Relaxed structures from a DFT study of a neutral Te atom on Si's site in clean Si(001)-2×1, with its top two layers of Ge

They can include metastable forms and reference structures, such as a clean host or a free molecule. Learned potentials proposed many of the starting structures, and made any amorphous part.

A slab (Ge32H32Si191Te), relaxed in r2SCAN+rVV10 with the first 64 atoms held:
256
Lattice="15.3748 0 0 0 15.3748 0 0 0 32.5" pbc="T T F"
H 1.133 1.922 6
H 2.711 1.922 6
H 4.977 1.922 6
H 6.554 1.922 6
H 8.82 1.922 6
H 10.398 1.922 6
H 12.664 1.922 6
H 14.242 1.922 6
H 1.133 5.766 6
H 2.711 5.766 6
H 4.977 5.766 6
H 6.554 5.766 6
H 8.82 5.766 6
H 10.398 5.766 6
H 12.664 5.766 6
H 14.242 5.766 6
H 1.133 9.609 6
H 2.711 9.609 6
H 4.977 9.609 6
H 6.554 9.609 6
H 8.82 9.609 6
H 10.398 9.609 6
H 12.664 9.609 6
H 14.242 9.609 6
H 1.133 13.453 6
H 2.711 13.453 6
H 4.977 13.453 6
H 6.554 13.453 6
H 8.82 13.453 6
H 10.398 13.453 6
H 12.664 13.453 6
H 14.242 13.453 6
Si 0 1.922 6.968
Si 3.844 1.922 6.968
Si 7.687 1.922 6.968
Si 11.531 1.922 6.968
Si 0 5.766 6.968
Si 3.844 5.766 6.968
Si 7.687 5.766 6.968
Si 11.531 5.766 6.968
Si 0 9.609 6.968
Si 3.844 9.609 6.968
Si 7.687 9.609 6.968
Si 11.531 9.609 6.968
Si 0 13.453 6.968
Si 3.844 13.453 6.968
Si 7.687 13.453 6.968
Si 11.531 13.453 6.968
Si 0 0 8.327
Si 3.844 0 8.327
Si 7.687 0 8.327
Si 11.531 0 8.327
Si 0 3.844 8.327
Si 3.844 3.844 8.327
Si 7.687 3.844 8.327
Si 11.531 3.844 8.327
Si 0 7.687 8.327
Si 3.844 7.687 8.327
Si 7.687 7.687 8.327
Si 11.531 7.687 8.327
Si 0 11.531 8.327
Si 3.844 11.531 8.327
Si 7.687 11.531 8.327
Si 11.531 11.531 8.327
Si 1.922 3.842 9.682
Si 5.765 3.842 9.686
Si 9.609 3.841 9.681
Si 13.453 3.843 9.687
Si 1.922 7.688 9.682
Si 5.766 7.689 9.686
Si 9.609 7.689 9.681
Si 13.453 7.688 9.687
Si 1.921 11.533 9.681
Si 5.766 11.533 9.686
Si 9.609 11.533 9.682
Si 13.454 11.534 9.685
Si 1.921 15.372 9.681
Si 5.766 15.372 9.687
Si 9.609 15.373 9.682
Si 13.454 15.372 9.686
Si 1.917 1.918 11.036
Si 5.763 1.92 11.048
Si 9.61 1.92 11.038
Si 13.457 1.919 11.045
Si 1.919 5.765 11.038
Si 5.762 5.765 11.044
Si 9.612 5.765 11.035
Si 13.456 5.765 11.047
Si 1.918 9.612 11.036
Si 5.764 9.611 11.046
Si 9.612 9.611 11.038
Si 13.46 9.613 11.044
Si 1.921 13.452 11.041
Si 9.61 13.453 11.042
Si 5.765 13.452 11.051
Si 13.454 13.453 11.05
Si 0.005 1.917 12.406
Si 3.832 1.909 12.398
Si 7.692 1.913 12.401
Si 11.529 1.91 12.397
Si 0.005 5.764 12.407
Si 3.837 5.765 12.401
Si 7.692 5.765 12.392
Si 11.527 5.764 12.4
Si 0.007 9.612 12.405
Si 3.835 9.619 12.396
Si 7.694 9.618 12.399
Si 11.533 9.62 12.394
Si 0.006 13.451 12.406
Si 3.839 13.451 12.406
Si 7.693 13.451 12.406
Si 11.526 13.453 12.405
Si 3.816 3.835 13.748
Si 11.543 3.836 13.749
Si 7.697 7.687 13.746
Si 11.545 7.695 13.746
Si 0.009 3.84 13.765
Si 7.697 3.844 13.751
Si 0.009 7.688 13.762
Si 3.817 7.694 13.751
Si 0.01 11.531 13.768
Si 3.834 11.532 13.767
Si 7.697 11.531 13.77
Si 11.53 11.533 13.766
Si 0.008 15.371 13.766
Si 3.831 15.37 13.77
Si 7.694 15.372 13.768
Si 11.525 15.372 13.769
Si 1.92 3.834 15.148
Si 5.756 3.796 15.075
Si 9.62 3.799 15.114
Si 13.457 3.835 15.114
Si 1.917 7.69 15.148
Si 5.76 7.731 15.077
Si 9.618 7.737 15.105
Si 13.458 7.691 15.112
Si 1.924 11.531 15.147
Si 5.765 11.537 15.109
Si 9.615 11.538 15.141
Si 13.456 11.533 15.112
Si 1.918 15.368 15.147
Si 5.764 15.364 15.11
Si 9.607 15.368 15.143
Si 13.455 15.368 15.112
Si 5.553 5.764 16.315
Si 9.824 5.775 16.363
Si 1.917 1.913 16.515
Si 5.751 1.907 16.474
Si 9.621 1.908 16.523
Si 13.458 1.914 16.466
Si 1.904 5.762 16.507
Si 13.471 5.763 16.456
Si 1.917 9.61 16.514
Si 5.751 9.62 16.473
Si 9.624 9.621 16.518
Si 13.459 9.611 16.466
Si 1.921 13.449 16.518
Si 5.763 13.449 16.474
Si 9.613 13.453 16.521
Si 13.456 13.45 16.47
Si 7.66 1.861 17.837
Si 7.664 9.657 17.83
Si 3.859 1.904 17.858
Si 11.567 1.905 17.855
Si 15.349 1.916 17.855
Si 3.822 5.763 17.883
Te 7.661 5.753 17.871
Si 11.607 5.768 17.884
Si 15.35 5.756 17.864
Si 3.859 9.613 17.856
Si 11.567 9.615 17.854
Si 15.35 9.611 17.855
Si 7.664 13.442 17.852
Si 15.351 13.444 17.856
Si 3.866 13.451 17.857
Si 11.56 13.454 17.854
Si 3.868 3.824 19.212
Si 11.575 3.826 19.206
Si 15.33 3.832 19.224
Si 3.882 7.697 19.225
Si 11.589 7.703 19.226
Si 15.348 7.687 19.207
Si 3.868 11.531 19.215
Si 7.641 11.543 19.24
Si 11.563 11.534 19.211
Si 15.33 11.527 19.226
Si 7.657 15.345 19.227
Si 3.885 15.364 19.231
Si 11.578 15.366 19.229
Si 15.346 15.368 19.209
Si 7.647 3.59 19.415
Si 7.675 7.915 19.384
Si 1.916 3.831 20.513
Si 1.92 7.682 20.509
Si 1.917 11.522 20.51
Si 9.614 11.529 20.508
Si 1.92 15.367 20.507
Si 9.615 15.369 20.509
Si 9.664 3.829 20.558
Si 9.664 7.694 20.56
Si 5.695 3.818 20.714
Si 13.441 3.836 20.661
Si 5.741 7.688 20.703
Si 13.482 7.686 20.661
Si 5.738 11.527 20.659
Si 13.435 11.528 20.655
Si 5.778 15.362 20.663
Si 13.475 15.37 20.655
Si 1.919 1.908 21.842
Si 1.922 5.757 21.831
Si 1.922 9.602 21.841
Si 1.917 13.445 21.834
Si 9.608 13.449 21.84
Si 9.622 1.896 21.863
Si 9.602 5.761 21.867
Si 9.612 9.632 21.869
Si 13.455 1.912 22.038
Si 13.453 5.76 22.033
Si 13.453 9.608 22.037
Si 5.758 13.443 22.046
Si 13.451 13.449 22.033
Si 5.755 1.888 22.073
Si 5.765 5.756 22.067
Si 5.755 9.622 22.064
Ge 3.767 1.753 23.394
Ge 11.486 1.756 23.384
Ge 7.75 2.04 23.384
Ge 0.057 2.055 23.372
Ge 0.062 5.625 23.359
Ge 7.748 5.619 23.389
Ge 3.771 5.886 23.377
Ge 11.481 5.886 23.38
Ge 3.771 9.462 23.39
Ge 11.487 9.47 23.394
Ge 0.056 9.742 23.375
Ge 7.741 9.741 23.388
Ge 0.057 13.316 23.36
Ge 7.746 13.302 23.369
Ge 3.771 13.579 23.369
Ge 11.469 13.579 23.362
Ge 2.865 3.825 24.217
Ge 10.572 3.824 24.21
Ge 0.965 7.682 24.213
Ge 8.656 7.683 24.221
Ge 2.861 11.526 24.219
Ge 10.568 11.528 24.224
Ge 0.954 15.37 24.228
Ge 8.66 15.354 24.218
Ge 0.507 3.844 25.057
Ge 8.219 3.826 25.067
Ge 3.321 7.669 25.071
Ge 11.013 7.675 25.064
Ge 0.504 11.535 25.056
Ge 8.206 11.529 25.07
Ge 3.306 15.346 25.079
Ge 11.013 15.348 25.069

A slab (Ge32H32Si191Te), relaxed in r2SCAN+rVV10 with the first 64 atoms held:
256
Lattice="15.3748 0 0 0 15.3748 0 0 0 32.5" pbc="T T F"
H 1.133 1.922 6
H 2.711 1.922 6
H 4.977 1.922 6
H 6.554 1.922 6
H 8.82 1.922 6
H 10.398 1.922 6
H 12.664 1.922 6
H 14.242 1.922 6
H 1.133 5.766 6
H 2.711 5.766 6
H 4.977 5.766 6
H 6.554 5.766 6
H 8.82 5.766 6
H 10.398 5.766 6
H 12.664 5.766 6
H 14.242 5.766 6
H 1.133 9.609 6
H 2.711 9.609 6
H 4.977 9.609 6
H 6.554 9.609 6
H 8.82 9.609 6
H 10.398 9.609 6
H 12.664 9.609 6
H 14.242 9.609 6
H 1.133 13.453 6
H 2.711 13.453 6
H 4.977 13.453 6
H 6.554 13.453 6
H 8.82 13.453 6
H 10.398 13.453 6
H 12.664 13.453 6
H 14.242 13.453 6
Si 0 1.922 6.968
Si 3.844 1.922 6.968
Si 7.687 1.922 6.968
Si 11.531 1.922 6.968
Si 0 5.766 6.968
Si 3.844 5.766 6.968
Si 7.687 5.766 6.968
Si 11.531 5.766 6.968
Si 0 9.609 6.968
Si 3.844 9.609 6.968
Si 7.687 9.609 6.968
Si 11.531 9.609 6.968
Si 0 13.453 6.968
Si 3.844 13.453 6.968
Si 7.687 13.453 6.968
Si 11.531 13.453 6.968
Si 0 0 8.327
Si 3.844 0 8.327
Si 7.687 0 8.327
Si 11.531 0 8.327
Si 0 3.844 8.327
Si 3.844 3.844 8.327
Si 7.687 3.844 8.327
Si 11.531 3.844 8.327
Si 0 7.687 8.327
Si 3.844 7.687 8.327
Si 7.687 7.687 8.327
Si 11.531 7.687 8.327
Si 0 11.531 8.327
Si 3.844 11.531 8.327
Si 7.687 11.531 8.327
Si 11.531 11.531 8.327
Si 1.922 0 9.684
Si 5.765 0.001 9.689
Si 9.61 -0.001 9.685
Si 13.453 0 9.689
Si 1.922 3.841 9.684
Si 5.762 3.827 9.68
Si 9.613 3.826 9.676
Si 13.454 3.841 9.69
Si 1.922 7.688 9.687
Si 5.766 7.688 9.683
Si 9.609 7.686 9.68
Si 13.452 7.687 9.692
Si 1.922 11.535 9.684
Si 9.613 11.548 9.677
Si 13.453 11.532 9.691
Si 5.762 11.55 9.678
Si 1.922 1.92 11.044
Si 1.916 5.763 11.043
Si 5.724 5.755 11.025
Si 9.651 5.754 11.018
Si 1.914 9.612 11.042
Si 5.72 9.623 11.02
Si 9.649 9.619 11.019
Si 1.922 13.455 11.045
Si 5.765 1.918 11.059
Si 9.616 1.917 11.051
Si 13.457 1.92 11.054
Si 13.459 5.763 11.053
Si 13.458 9.609 11.053
Si 5.764 13.458 11.06
Si 9.615 13.457 11.051
Si 13.457 13.454 11.054
Si 7.69 5.534 12.258
Si 7.683 9.847 12.251
Si 0.007 1.92 12.412
Si 3.837 1.917 12.412
Si 7.696 1.904 12.409
Si 11.534 1.916 12.413
Si 0.007 5.763 12.416
Si 3.825 5.753 12.416
Si 11.538 5.755 12.419
Si 0.005 9.611 12.415
Si 3.826 9.622 12.414
Si 11.538 9.618 12.419
Si 0.008 13.454 12.412
Si 3.836 13.458 12.413
Si 7.695 13.472 12.41
Si 11.532 13.456 12.413
Si 0.013 0 13.776
Si 3.838 0 13.778
Si 7.702 0.001 13.789
Si 11.532 -0.001 13.779
Si 0.01 3.84 13.774
Si 3.829 3.834 13.778
Si 7.699 3.793 13.806
Si 11.533 3.834 13.78
Si 0.016 7.687 13.772
Si 3.792 7.688 13.752
Te 7.714 7.691 13.788
Si 11.582 7.686 13.761
Si 0.009 11.533 13.773
Si 3.829 11.54 13.778
Si 11.533 11.538 13.779
Si 7.697 11.582 13.804
Si 5.766 0.001 15.124
Si 13.461 0 15.124
Si 5.756 3.83 15.125
Si 13.462 3.838 15.126
Si 13.48 7.688 15.136
Si 5.757 11.542 15.126
Si 13.461 11.534 15.126
Si 1.927 0 15.156
Si 1.917 3.839 15.159
Si 9.623 3.831 15.163
Si 1.914 7.686 15.167
Si 1.917 11.535 15.159
Si 9.623 11.54 15.161
Si 9.622 15.372 15.159
Si 5.537 7.69 15.292
Si 9.884 7.68 15.362
Si 1.925 1.918 16.529
Si 5.768 1.915 16.487
Si 9.62 1.913 16.537
Si 13.46 1.918 16.481
Si 5.763 5.721 16.518
Si 1.927 5.759 16.526
Si 13.463 5.759 16.48
Si 1.926 9.614 16.527
Si 13.461 9.615 16.48
Si 5.761 9.656 16.521
Si 1.925 13.456 16.526
Si 5.768 13.46 16.486
Si 9.618 13.457 16.534
Si 13.46 13.455 16.48
Si 9.634 5.712 16.579
Si 9.633 9.654 16.577
Si 3.87 1.923 17.869
Si 7.669 1.917 17.866
Si 11.569 1.921 17.871
Si 15.355 1.916 17.867
Si 11.589 5.747 17.893
Si 3.858 5.753 17.885
Si 7.671 5.764 17.883
Si 15.358 5.764 17.867
Si 3.856 9.624 17.888
Si 7.67 9.606 17.883
Si 11.586 9.626 17.893
Si 15.356 9.608 17.868
Si 3.869 13.454 17.866
Si 7.668 13.455 17.864
Si 11.567 13.452 17.868
Si 15.355 13.456 17.865
Si 3.875 -0.001 19.223
Si 3.893 3.832 19.248
Si 7.671 3.835 19.228
Si 15.357 3.84 19.222
Si 3.877 7.688 19.225
Si 7.648 7.685 19.245
Si 11.567 7.686 19.227
Si 15.334 7.686 19.231
Si 3.891 11.546 19.248
Si 7.669 11.537 19.226
Si 15.355 11.533 19.221
Si 7.647 15.373 19.235
Si 11.567 15.373 19.224
Si 15.333 15.373 19.235
Si 11.601 3.827 19.254
Si 11.598 11.546 19.253
Si 1.921 0 20.514
Si 1.93 3.839 20.521
Si 9.627 3.84 20.517
Si 1.921 7.687 20.513
Si 9.615 7.686 20.519
Si 1.928 11.537 20.522
Si 9.625 11.534 20.516
Si 9.611 15.373 20.512
Si 5.751 -0.001 20.663
Si 5.794 3.84 20.668
Si 13.494 3.835 20.679
Si 5.75 7.687 20.669
Si 13.443 7.685 20.668
Si 5.794 11.534 20.667
Si 13.492 11.536 20.677
Si 13.441 15.372 20.668
Si 9.621 1.918 21.845
Si 1.927 5.765 21.844
Si 9.618 5.762 21.845
Si 1.93 9.61 21.844
Si 9.618 9.611 21.844
Si 9.618 13.455 21.846
Si 1.927 1.917 21.852
Si 1.925 13.457 21.85
Si 5.775 1.919 22.045
Si 5.774 5.763 22.046
Si 13.465 5.763 22.048
Si 5.775 9.611 22.044
Si 13.465 9.608 22.047
Si 5.775 13.455 22.046
Si 13.469 1.914 22.055
Si 13.467 13.455 22.056
Ge 0.071 1.773 23.395
Ge 7.757 1.783 23.378
Ge 3.795 2.058 23.381
Ge 11.482 2.052 23.38
Ge 3.793 5.631 23.379
Ge 11.483 5.627 23.381
Ge 0.068 5.897 23.385
Ge 7.753 5.901 23.382
Ge 0.068 9.468 23.385
Ge 7.755 9.475 23.38
Ge 3.794 9.747 23.378
Ge 11.482 9.744 23.378
Ge 3.795 13.32 23.38
Ge 11.482 13.315 23.382
Ge 0.069 13.593 23.394
Ge 7.755 13.592 23.381
Ge 2.888 0.001 24.232
Ge 0.98 3.837 24.223
Ge 8.669 3.842 24.217
Ge 2.884 7.689 24.221
Ge 10.568 7.686 24.217
Ge 0.984 11.527 24.218
Ge 8.669 11.532 24.218
Ge 10.569 15.372 24.225
Ge 8.209 0.001 25.071
Ge 3.341 3.845 25.067
Ge 11.028 3.84 25.067
Ge 0.525 7.683 25.073
Ge 8.208 7.688 25.067
Ge 3.344 11.532 25.067
Ge 11.028 11.529 25.069
Ge 0.533 15.37 25.088

A slab (Ge32H32Si191Te), relaxed in r2SCAN+rVV10 with the first 64 atoms held:
256
Lattice="15.3748 0 0 0 15.3748 0 0 0 32.5" pbc="T T F"
H 1.133 1.922 6
H 2.711 1.922 6
H 4.977 1.922 6
H 6.554 1.922 6
H 8.82 1.922 6
H 10.398 1.922 6
H 12.664 1.922 6
H 14.242 1.922 6
H 1.133 5.766 6
H 2.711 5.766 6
H 4.977 5.766 6
H 6.554 5.766 6
H 8.82 5.766 6
H 10.398 5.766 6
H 12.664 5.766 6
H 14.242 5.766 6
H 1.133 9.609 6
H 2.711 9.609 6
H 4.977 9.609 6
H 6.554 9.609 6
H 8.82 9.609 6
H 10.398 9.609 6
H 12.664 9.609 6
H 14.242 9.609 6
H 1.133 13.453 6
H 2.711 13.453 6
H 4.977 13.453 6
H 6.554 13.453 6
H 8.82 13.453 6
H 10.398 13.453 6
H 12.664 13.453 6
H 14.242 13.453 6
Si 0 1.922 6.968
Si 3.844 1.922 6.968
Si 7.687 1.922 6.968
Si 11.531 1.922 6.968
Si 0 5.766 6.968
Si 3.844 5.766 6.968
Si 7.687 5.766 6.968
Si 11.531 5.766 6.968
Si 0 9.609 6.968
Si 3.844 9.609 6.968
Si 7.687 9.609 6.968
Si 11.531 9.609 6.968
Si 0 13.453 6.968
Si 3.844 13.453 6.968
Si 7.687 13.453 6.968
Si 11.531 13.453 6.968
Si 0 0 8.327
Si 3.844 0 8.327
Si 7.687 0 8.327
Si 11.531 0 8.327
Si 0 3.844 8.327
Si 3.844 3.844 8.327
Si 7.687 3.844 8.327
Si 11.531 3.844 8.327
Si 0 7.687 8.327
Si 3.844 7.687 8.327
Si 7.687 7.687 8.327
Si 11.531 7.687 8.327
Si 0 11.531 8.327
Si 3.844 11.531 8.327
Si 7.687 11.531 8.327
Si 11.531 11.531 8.327
Si 1.922 0 9.684
Si 5.765 0.001 9.689
Si 9.61 -0.001 9.685
Si 13.453 0 9.689
Si 1.922 3.842 9.685
Si 5.762 3.827 9.681
Si 9.613 3.825 9.675
Si 13.453 3.84 9.69
Si 1.922 7.688 9.687
Si 5.766 7.688 9.684
Si 9.609 7.687 9.68
Si 13.453 7.687 9.692
Si 1.922 11.535 9.685
Si 5.761 11.55 9.679
Si 9.613 11.548 9.676
Si 13.453 11.533 9.69
Si 1.92 1.921 11.045
Si 1.916 5.764 11.043
Si 5.724 5.755 11.025
Si 9.653 5.753 11.015
Si 1.915 9.612 11.043
Si 5.721 9.622 11.023
Si 9.65 9.62 11.017
Si 1.92 13.455 11.045
Si 5.763 1.918 11.06
Si 9.614 1.917 11.051
Si 13.455 1.92 11.054
Si 13.46 5.763 11.052
Si 13.458 9.61 11.053
Si 5.762 13.458 11.06
Si 9.613 13.457 11.051
Si 13.455 13.454 11.054
Si 7.694 5.527 12.252
Si 7.687 9.848 12.252
Si 0.005 1.92 12.413
Si 3.835 1.917 12.413
Si 7.693 1.904 12.411
Si 11.531 1.916 12.414
Si 0.007 5.762 12.415
Si 3.826 5.756 12.417
Si 11.539 5.755 12.416
Si 0.005 9.612 12.416
Si 3.826 9.621 12.417
Si 11.538 9.619 12.419
Si 0.006 13.454 12.412
Si 3.833 13.459 12.413
Si 7.693 13.471 12.41
Si 11.53 13.457 12.413
Si 0.007 -0.001 13.775
Si 3.831 0.001 13.78
Si 7.694 0 13.788
Si 11.525 -0.001 13.78
Si 0.011 3.841 13.775
Si 3.829 3.836 13.777
Si 7.699 3.792 13.807
Si 11.533 3.835 13.778
Si 0.009 7.687 13.77
Si 3.784 7.688 13.758
Te 7.7 7.688 13.784
Si 11.573 7.686 13.76
Si 0.01 11.534 13.776
Si 3.829 11.541 13.778
Si 11.533 11.54 13.778
Si 7.697 11.583 13.807
Si 5.76 0.001 15.124
Si 13.454 -0.001 15.124
Si 5.755 3.833 15.125
Si 13.461 3.839 15.126
Si 13.472 7.687 15.134
Si 5.754 11.544 15.127
Si 13.46 11.535 15.126
Si 1.917 0 15.158
Si 1.92 3.84 15.16
Si 9.626 3.832 15.163
Si 1.902 7.687 15.168
Si 1.92 11.536 15.16
Si 9.625 11.542 15.162
Si 9.612 15.373 15.159
Si 5.526 7.692 15.302
Si 9.861 7.682 15.346
Si 1.921 1.919 16.529
Si 5.763 1.916 16.487
Si 9.614 1.914 16.536
Si 13.456 1.918 16.48
Si 5.755 5.721 16.522
Si 1.921 5.76 16.529
Si 13.458 5.76 16.48
Si 1.92 9.615 16.528
Si 13.456 9.614 16.48
Si 5.753 9.658 16.524
Si 1.92 13.456 16.529
Si 5.762 13.461 16.488
Si 9.613 13.459 16.537
Si 13.455 13.455 16.482
Si 9.626 5.716 16.577
Si 9.625 9.654 16.573
Si 3.865 1.918 17.869
Si 7.664 1.924 17.865
Si 11.563 1.916 17.869
Si 15.351 1.923 17.866
Si 3.851 5.759 17.89
Si 7.664 5.76 17.885
Si 11.581 5.756 17.892
Si 15.351 5.759 17.87
Si 3.848 9.618 17.89
Si 7.663 9.614 17.883
Si 11.579 9.618 17.889
Si 15.35 9.615 17.869
Si 3.864 13.46 17.871
Si 7.662 13.451 17.867
Si 11.562 13.457 17.871
Si 15.35 13.451 17.868
Si 3.89 0.002 19.24
Si 7.661 0.001 19.223
Si 11.582 0 19.239
Si 15.349 0 19.223
Si 3.864 3.832 19.237
Si 7.641 3.835 19.243
Si 11.569 3.829 19.239
Si 15.328 3.839 19.237
Si 3.891 7.688 19.242
Si 7.662 7.688 19.233
Si 11.582 7.687 19.242
Si 15.349 7.687 19.22
Si 3.861 11.544 19.238
Si 7.64 11.539 19.242
Si 11.567 11.543 19.239
Si 15.327 11.534 19.237
Si 1.925 0.002 20.518
Si 9.616 -0.001 20.513
Si 1.91 3.839 20.524
Si 9.607 3.839 20.519
Si 1.925 7.689 20.517
Si 9.619 7.687 20.519
Si 1.909 11.538 20.526
Si 9.606 11.532 20.518
Si 5.787 0.001 20.666
Si 13.478 -0.001 20.669
Si 5.744 3.841 20.671
Si 13.442 3.836 20.677
Si 5.785 7.688 20.672
Si 13.479 7.687 20.67
Si 5.743 11.534 20.67
Si 13.44 11.535 20.677
Si 9.608 1.917 21.849
Si 1.919 5.766 21.848
Si 9.61 5.763 21.846
Si 1.921 9.611 21.846
Si 9.61 9.61 21.847
Si 9.608 13.454 21.847
Si 1.914 1.92 21.852
Si 1.915 13.46 21.856
Si 5.765 5.764 22.048
Si 13.456 5.763 22.048
Si 5.766 9.612 22.049
Si 5.766 13.455 22.048
Si 5.765 1.921 22.05
Si 13.459 1.916 22.056
Si 13.456 9.609 22.05
Si 13.459 13.456 22.055
Ge 3.783 1.785 23.383
Ge 11.474 1.781 23.384
Ge 0.059 2.05 23.394
Ge 7.744 2.057 23.387
Ge 0.059 5.626 23.387
Ge 7.748 5.63 23.38
Ge 3.784 5.902 23.382
Ge 11.474 5.9 23.381
Ge 3.785 9.474 23.382
Ge 11.474 9.474 23.384
Ge 0.061 9.741 23.386
Ge 7.746 9.748 23.383
Ge 0.058 13.319 23.397
Ge 7.747 13.321 23.382
Ge 3.785 13.592 23.383
Ge 11.472 13.59 23.381
Ge 8.657 0.002 24.23
Ge 2.87 3.844 24.222
Ge 10.561 3.842 24.22
Ge 0.972 7.683 24.228
Ge 8.659 7.689 24.221
Ge 2.875 11.533 24.223
Ge 10.56 11.533 24.222
Ge 0.971 15.371 24.247
Ge 3.338 0.001 25.075
Ge 0.512 3.841 25.076
Ge 8.201 3.846 25.07
Ge 3.334 7.688 25.071
Ge 11.019 7.687 25.07
Ge 0.517 11.525 25.075
Ge 8.2 11.535 25.07
Ge 11.018 15.373 25.073
